Calculated properties

Q: What does r2SCAN meta-GGA give for interstitial H at the asymmetric 70° grain boundary (10 -6 -4 1)/(8 -6 -2 -9) in hcp Ru (site ranked 58 of 112 from the most stable by a learned potential, 0.99 solute atoms per nm²) (remark: it moved off that site as it relaxed)?
A: The shortest H–Ru interatomic distance is 1.83 Å, the q_Bader(H solute) is -0.20 e and the volume of the Voronoi polyhedron around the H solute is 10.0 Å3.